Formula & Method & Remark & Energy of the configuration with broken surface bonds relative to the lowest-energy intact one [eV] \\
\hline
a 4-atom Mo cluster on α-cristobalite SiO2(101) with 4.9 single silanols per nm² & r2SCAN+rVV10 & this method missed its lab check; reactions weren't searched for, so a lower one may exist & -1.44 \\